Calculated properties

* SiN2 (Pa-3), +2.4% biaxial strain in the (001) plane: optB86b-vdW calculated bandgap energy 5.05 eV
* Si3GeS8 (I-42m): LDA CBM effective mass 0.52 m_e
* LuNi2TaO6 (R3): HSE calculated bandgap energy 4.68 eV
* anatase-type zirconia: GW (G0W0@PBEsol) calculated bandgap energy 5.74 eV; vs measured: ZrO2 (phase not stated): band gap = 5.8 eV